First-principles data

## K2RuCl4Br2 (I4/mmm)
GGA-PBEsol results
lowest optical-branch frequency at the BZ center (negative for an imaginary mode): -27.76 1/cm

## Ni6ZnGa8 (R-3, no. 148)
MACE-MPA-0 (machine-learned potential) results
lowest optical-branch frequency at the BZ center (negative for an imaginary mode): 74.29 1/cm

## Ta6Ru7 (R-3m, no. 166)
PET-MAD-S 1.6 (machine-learned potential) results
lowest optical-branch frequency at the BZ center (negative for an imaginary mode): -71.44 1/cm

## Ca2AgIn (Pmma)
SevenNet-0 (machine-learned potential) results
lowest optical-branch frequency at the BZ center (negative for an imaginary mode): 21.84 1/cm

## MnFeAl2 (Fm-3m, no. 225)
MACE-MPA-0 (machine-learned potential) results
lowest optical-branch frequency at the BZ center (negative for an imaginary mode): 141.9 1/cm

## CaMgCu (Pbcm)
GGA-PBEsol results
lowest optical-branch frequency at the BZ center (negative for an imaginary mode): 39.23 1/cm

## Pb4SnSeTe4 (I4mm)
GGA-PBEsol results
lowest optical-branch frequency at the BZ center (negative for an imaginary mode): -27.05 1/cm

## Mg6CuZn (I4/mmm)
PET-MAD-S 1.6 (machine-learned potential) results
lowest optical-branch frequency at the BZ center (negative for an imaginary mode): 37.63 1/cm

## Ca4InSb (P4/mmm, no. 123)
PET-MAD-S 1.6 (machine-learned potential) results
lowest optical-branch frequency at the BZ center (negative for an imaginary mode): 83.39 1/cm

## CaSn2O3 (Pnma, no. 62)
SevenNet-0+D3(BJ) (machine-learned potential) results
lowest optical-branch frequency at the BZ center (negative for an imaginary mode): 15.32 1/cm

## CsRb2MgBr5 (Immm, no. 71)
GGA-PBEsol results
lowest optical-branch frequency at the BZ center (negative for an imaginary mode): 35.69 1/cm

## In2GaPSb2 (P3m1, no. 156)
GGA-PBEsol results
lowest optical-branch frequency at the BZ center (negative for an imaginary mode): 33.62 1/cm